Computed values

## aqueous cleavage of the Sb-O bond of Sb(OH)2-OSb(OH)2 (a cluster model of the native oxide of a III-V compound of Sb) by acid hydrolysis with H3O⁺, 3 further explicit waters, etchant at 1 mol/L, associative path
ωB97M-V/C-PCM//B3LYP-D4 results
remark: this method missed its lab check; the change with temperature is unreliable; probably too high, as the hydronium must stay beside the bond
log10 of the Eyring rate per bond in s⁻¹ (80 °C, 1 mol/L of etchant): 5.0
log10 of the Eyring rate per bond in s⁻¹ (160 °C, 1 mol/L of etchant): 4.7

## rutile GeO2 (P42/mnm), Si on Ge's site next to interstitial H, charge +1, Cs symmetry, local vibrational mode: the highest of 4, mainly a stretch of O-H
r²SCAN results
remark: rough, as the stretch pulls hard on its neighbours
harmonic wavenumber: 3334 cm-1
harmonic wavenumber (D in place of the defect's H): 2428 cm-1
harmonic wavenumber (¹⁸O in place of ¹⁶O at an O 0.99 Å from the defect's H): 3323 cm-1

## amorphous ternary oxide containing indium and zinc in a mole ratio of 1 to 2, Zn atom (neighbours O at 1.96, 1.97, 2.02 and 2.37 Å; H at 1.64 Å; nearest metal In at 2.97 Å; 1.64 Å from the defect) at interstitial H (charge -1; as H on metal; nearest metals Zn at 1.6 Å, In at 1.8 Å, Zn at 2.3 Å, Zn at 3.3 Å and In at 3.4 Å)
r2SCAN ΔSCF results
remark: not checked against measurements; a learned potential made the glass; usually not the lowest form at this charge; without the cell's charged background, about 0.2 eV higher per unit of positive charge
core-level Zn 2p binding-energy shift (relative to its element's mean in the defect-free film): -0.02 eV

## the aqueous cleavage of the Si-H bond of Si(SiH3)(SnH3)(OH)-H (a cluster model of SiGeSn) by F⁻, 3 further explicit waters, etchant at 1 mol/L, associative path
ωB97M-V/SMD//B3LYP-D4 results
remark: this method missed its lab check; no saddle was found, so a constrained structure stands in for it
electronic energy of the first transition state relative to the separated reactants (Si-F forms): -39.3 kJ/mol

## reaction Rh(CH2CHCHCH2)(Cp)* → Rh(Cp)* + CH2CHCHCH2* on Rh(211) precovered with 7.9 NH per nm², 1.78 nm² cell
r2SCAN+rVV10//rev-vdW-DF2 results
remark: the same calculation in rev-vdW-DF2 missed its lab check on clean surfaces' barriers; the slab's lower magnetic state isn't used; it binds differently on the clean surface
energy of the transition state less that on the clean surface, both relative to the gas: 3.53 eV

## bare Ir(111) surface, band of the Ir-F stretch of F bonded to Ir (one mode per cell) at the reacting site before the step F* + SiF3* → SiF4 (earlier: SiF4 dissociates at its bond to F), 1.0 nm² cell
r2SCAN+rVV10 results
mean length of the stretching bonds: 1.956 Å
Cartesian force constant between the bond's two atoms (along the bond): 16.8 eV/Å²

## aluminium nitride, defect pair of nitrogen-site sulfur and aluminum-site zirconium (S<sub>N</sub>–Zr<sub>Al</sub>), charge +1, spin 1/2, about Cs symmetry, nucleus: Al with 3 N at 1.85 to 1.86 Å and 1 S at 2.20 Å, 3.83 Å from the atom with the most spin
HSE results
quadrupole coupling eQVzz/h of ²⁷Al: 11.6 MHz
field-gradient asymmetry η: 0.23
net spin on the atom (in its Voronoi cell): 0.017 electrons
net s spin on the atom (in its PAW sphere): 0.003 electrons
net p spin on the atom (in its PAW sphere): 0.007 electrons
net d spin on the atom (in its PAW sphere): 0.001 electrons

## MoHCp adsorbed on Si-terminated Mo5Si3(110)
rev-vdW-DF2 results
remark: this method missed its lab check
formation energy (against Mo(s), CH4(g) and H2(g)): 3.76 eV

## α-aluminium oxide, defect pair of aluminum-site magnesium and aluminum-site yttrium (Mg<sub>Al</sub>–Y<sub>Al</sub>), charge 0, spin 1/2, about C1 symmetry, nucleus: Y with 8 O at 2.07 to 3.05 Å, part of the defect, 4.12 Å from the atom with the most spin
PBEsol on HSE06 geometries results
remark: the isotropic part lacks core polarization
isotropic ⁸⁹Y hyperfine coupling a: -8.29 MHz
axial ⁸⁹Y hyperfine coupling b (A∥ = a + 2b): -5.96 MHz

## IrCl(CO)<sub>3</sub>/IrAl(110) adsorption system (Al/Ir-terminated, 5.9 CH<sub>3</sub>/nm² preadsorbed), 1.02 nm² cell
optB88-vdW//rev-vdW-DF2 results
remark: the same calculation in rev-vdW-DF2 missed its lab check on clean surfaces
adsorption energy (negative if bound): -2.49 eV

## polar o-HfO<sub>2</sub> co-doped on the cation sublattice with Ca (3.12%) and Mo (3.12%), stress-free, one quasi-random Hf30CaMoO64 cell
HSE results
remark: not checked against measurements
Hill bulk modulus: 187 GPa
Hill shear modulus: 108 GPa

## pair of Ru(0001) electrodes separated by amorphous Al<sub>2</sub>O<sub>3</sub>, Ru atom (bonded to 12 Ru at 2.61 to 2.73 Å; 4.2 Å into the electrode from the electrode's outer plane) in a stack
r²SCAN results
remark: one small model of the interface; the stack has a lower, rebuilt form
Bader charge of Ru (ground state): -0.01 e